Calculated properties

| Crystal | Space group | System | Method | Remark | Result |
|---|---|---|---|---|---|
| CoFe4NiPd2 | P4/mmm | neutral Ni-site vacancy, periodic cell with 32 atoms | r2SCAN | - | average DOS within approximately ±0.4 eV of the Fermi level 0.732 states/eV per atom; spin polarisation near the Fermi level -65.80 %; total magnetic moment per cell 60.55 μ_B; maximum atom-resolved spin moment 3.167 μ_B |
| CoCuRu2 | P-6m2 | neutral Cu-on-Co antisite defect, periodic cell with 36 atoms | SOGGA | - | average DOS within approximately ±0.4 eV of the Fermi level 1.142 states/eV per atom; spin polarisation near the Fermi level 8.11 %; maximum atom-resolved spin moment 0.875 μ_B |
| Co7Ni5Pd2 | P3m1 | - | PBEsol | - | average DOS within approximately ±0.4 eV of the Fermi level 1.232 states/eV per atom; spin polarisation near the Fermi level -59.92 %; Hill-averaged shear modulus GH 94.94 GPa; E_VRH 250.3 GPa; stiffness matrix element C11 381.6 GPa; stiffness matrix element C12 173.7 GPa |
| nickel | Fm-3m | Re at a substitutional site, substituted fraction x = 1/27 | HSE12s | doubtful: the cells may be in different spin or electronic states, so their differences needn't come from the stated change | average DOS within approximately ±0.4 eV of the Fermi level 0.218 states/eV per atom; spin polarisation near the Fermi level -3.34 %; total magnetic moment per cell 26.12 μ_B; maximum atom-resolved spin moment 1.165 μ_B |
| GeNi3 | P6_3/mmc | neutral Ni-site vacancy, periodic cell with 24 atoms | r²SCAN+rVV10 | - | average DOS within approximately ±0.4 eV of the Fermi level 0.802 states/eV per atom |
| Ag2LaSn2 | P4/nmm | In substitutional on Sn (4-fold site), doped with 12.5% indium | vdW-DF-cx | - | average DOS within approximately ±0.4 eV of the Fermi level 0.410 states/eV per atom |
| Pt5PbSi | P4/mmm | - | WC | - | average DOS within approximately ±0.4 eV of the Fermi level 0.233 states/eV per atom |
| C2Mo3W | P2 | - | LDA | - | average DOS within approximately ±0.4 eV of the Fermi level 0.553 states/eV per atom |